Computed values

[LAK] B1 scandium monophosphide, r2SCAN lattice parameters and atomic positions: Fermi velocity averaged over the Fermi surface = 6.95 ×10⁵ m/s
[DFT (r2SCAN)] Cu3Au-type ZrPt3, r2SCAN lattice parameters and atomic positions: Fermi velocity averaged over the Fermi surface = 6.93 ×10⁵ m/s